Simulation summary

- beta-Si3N4 (space group P63/m), (0001) surface, 5.9 Å film: vdW-DF electron affinity 3.91 eV [lab value: Si3N4 (amorphous): electron affinity 2.1 eV]
- GaTeCl, Si atom occupying a Ga lattice site in a sheet, sublattice concentration 1/12: HSE06@PBE (remark: doubtful) electron affinity 4.48 eV
- ordered Cd$_{0.5}$Hg$_{0.5}$Se$_{0.5}$Te$_{0.5}$ (11$\bar{2}$0) surface (space group P3m1), 9.1-Å-thick slab: DFT-r2SCAN electron affinity 4.38 eV
- AlSb (space group F-43m), (110) surface, 10.9 Å film: HSE06@PBE electron affinity 4.01 eV [lab value: electron affinity 3.65 eV (single crystal, (110) face, photoelectric threshold minus gap)]